Simulation summary

Within r2SCAN+rVV10, a surface C atom (bonded to 3 C, and to Mo of the adsorbate; level with the adsorbate-free surface's top heavy atom; one of 2 alike) beside intact adsorbed MoO2Cl2 on bare diamond(100), with symmetric dimers (2×1) (surface concentration Γ = 0.99 nm⁻²) (remark: partly dissociated, with a bond stretched by over 18%) is found to have a shortest C-C bond distance of 1.51 Å, a maximum C–C bond length of 1.52 Å and a C(surface)-Mo(adsorbate) bond distance of 2.08 Å.